Computed values

crystal  theory  result
α-Ga (111)/trigonal CaMg2N2 (0001)  r²SCAN+rVV10  closest atomic contact across the interface 1.97 Å; interface dipole 2.08 eV
film of RhAs on 4H-SiC (0001)  r2SCAN  specific interface energy γi 0.97 J/m2